First-principles data

Within r²SCAN-D4/SMD//B3LYP-D4 with no outer waters, the aqueous conversion of [Bi(H2PO4)(H2O)7]²⁺ (square antiprismatic, singlet, ligand bound by 1 phosphoryl O, protonated at phosphoryl O ×2) to [Bi(H2PO4)(H2O)5]²⁺ (pentagonal pyramidal, singlet, ligand bound by 1 phosphoryl O, protonated at phosphoryl O ×2) (balanced by liquid water; ligand, in any protonation state: phosphate) (remark: not checked against measurements) is found to have a standard Gibbs energy change at 25 °C of 10.9 kJ/mol.
the aqueous conversion of [MoO2(C4H3O6)(OH)(H2O)]²⁻ (distorted octahedral, singlet, ligand bound by 1 alcohol O and 1 carboxyl O, protonated at alcohol O) to [MoO2(C4H3O6)(OH)]²⁻ (octahedral, singlet, ligand bound by 1 alcohol O and 2 carboxyl O, protonated at alcohol O) (balanced by liquid water; ligand, in any protonation state: L-tartrate) was studied in PBE0-D3(BJ)/SMD//B3LYP-D4 with no outer waters (remark: not checked against measurements), where its standard Gibbs energy change at 25 °C equals -8.3 kJ/mol.
the aqueous conversion of [FeCl3(H2O)2]⁻ (trigonal bipyramidal, quintet) to [FeCl3(H2O)3]⁻ (octahedral, quintet) (balanced by liquid water) was studied in ωB97M-V/SMD//B3LYP-D4 with no outer waters (remark: not checked against measurements), where its standard Gibbs energy change at 25 °C equals 17.7 kJ/mol.
the aqueous conversion of [Pb(C2H6O7P2)(H2O)3] (square pyramidal, singlet, ligand bound by 2 phosphoryl O, protonated at alcohol O and phosphoryl O ×2) to [Pb(C2H6O7P2)(H2O)4] (octahedral, singlet, ligand bound by 2 phosphoryl O, protonated at alcohol O and phosphoryl O ×2) (balanced by liquid water; ligand, in any protonation state: 1-hydroxyethane-1,1-diphosphonate) was studied in ωB97M-V/SMD//B3LYP-D4 with 12 explicit outer waters and a learned potential's vibrations (remark: not checked against measurements; unsure by about 10 kJ/mol), where its standard Gibbs energy change at 25 °C equals 10.0 kJ/mol.
Within PBE0-D3(BJ)/SMD//B3LYP-D4 with no outer waters, the aqueous conversion of [Co(C2H4NO2)(H2O)4]⁺ (octahedral, quartet, ligand bound by 1 amine N and 1 carboxyl O) to [Co(C2H4NO2)(H2O)5]⁺ (octahedral, quartet, ligand bound by 1 carboxyl O) (balanced by liquid water; ligand, in any protonation state: glycinate) (remark: not checked against measurements) is found to have a standard Gibbs energy change at 25 °C of 40.3 kJ/mol.
Within ωB97M-V/SMD//B3LYP-D4 with no outer waters, the aqueous conversion of [MnCl3(H2O)2]⁻ (trigonal bipyramidal, sextet) to [MnCl3(H2O)3]⁻ (octahedral, sextet) (balanced by liquid water) (remark: not checked against measurements) is found to have a standard Gibbs energy change at 25 °C of 13.1 kJ/mol.
Within LC-ωPBE-D3(BJ)/SMD//B3LYP-D4 with no outer waters, the aqueous conversion of [FeCl2(H2O)4] (octahedral, quintet) to [FeCl2(H2O)3] (trigonal bipyramidal, quintet) (balanced by liquid water) (remark: not checked against measurements) is found to have a standard Gibbs energy change at 25 °C of -14.9 kJ/mol.
Within ωB97M-V/SMD//B3LYP-D4 with 12 explicit outer waters and a learned potential's vibrations, the aqueous conversion of [TeCl2(OH)2(H2O)] (square pyramidal, singlet) to [TeCl2(OH)2] (seesaw, singlet) (balanced by liquid water) (remark: not checked against measurements; unsure by about 10 kJ/mol) is found to have a standard Gibbs energy change at 25 °C of 7.0 kJ/mol.